| formula | case | theory | magnetic moment within the In's atomic spheres (at 147.81 fs) [μB] | magnetic moment within the In's atomic spheres (at 179.23 fs) [μB] | magnetic moment within the In's atomic spheres (at 208.63 fs) [μB] | magnetic moment within the In's atomic spheres (at 244.63 fs) [μB] |
|---|---|---|---|---|---|---|
| bare In0.5Ga0.5As(110) | recoil ejection of In from the surface, kick along the outward normal to the In atom, which has 3 In-As bonds to the surface and lies 0.71 Å below the highest atom, 1.46 nm² cell at 0 K, one trajectory after a recoil of 6.059 eV | r²SCAN molecular dynamics | 0.01 | 0.00 | 0.02 | 0.11 |